- AcBi3S6 [P21/m], Bi on S's site, site 2e at 0.1 0.25 0.93: r2SCAN+rVV10 with HSE06 band edges (remark: further charges may be stable) charge-state transition level (0/+3) referenced to the VBM 0.68 eV, charge-state transition level (0/+3) under the CBM 1.36 eV, charge-state transition level (-1/0) referenced to the VBM 0.85 eV, charge-state transition level (-1/0) under the CBM 1.19 eV
- Bi6ZnO7(PO4)2 [C2], Fe on Zn's site: r2SCAN with HSE06 band edges charge-state transition level (-2/-1) referenced to the VBM 3.71 eV, charge-state transition level (-2/-1) under the CBM 0.35 eV